DFT results

According to r²SCAN+rVV10, 2H-phase WS₂ (P63/mmc) with 6.25% substitution of Cl for S (dopant density 2.3×10²¹ cm⁻³) (bulk layered crystal, periodic array of neutral dopants, at the undoped r2SCAN+rVV10 lattice, a competing form, site symmetry m) (remark: not checked against measurements) has an energy above the ground-state defect configuration with 3m site symmetry of 0.01 eV, an average distance from Cl to its nearest neighbors of 2.597 Å, a minimum nearest-neighbour distance of Cl of 2.485 Å, a length of the longest bond between chlorine and its nearest neighbours of 2.820 Å, a displacement Δr of Cl relative to the host lattice site of 0.29 Å and a magnetic moment per impurity atom of 0.99 μB.